DFT results

Compound  Case  Functional  Remark  Initial-state contribution to the O 1s binding energy shift from the average over O atoms in the defect-free film [eV]
a-InGaZnO$_{4}$ model prepared by cooling at 270 K/ps  O atom (neighbours Ga at 1.80 Å (which has 4 O), Zn at 1.94 Å (4 O), In at 2.12 Å (5 O)), quenched sample no. 2, free of defects  r²SCAN  not checked against measurements; a learned potential made the glass  0.05